{"compound": "Al3B3N3Sb2P", "space_group": "P31m", "method": "PBEsol", "ΔE_mix vs. P3m1 AlBNP and P3m1 AlBNSb [meV/atom]": -3.763}
{"compound": "Al3B3N3SbP2", "space_group": "P31m", "method": "HSE06", "remark": "doubtful: it includes the strain energy of another functional's geometry", "ΔE_mix vs. P3m1 AlBNP and P3m1 AlBNSb [meV/atom]": -2.679}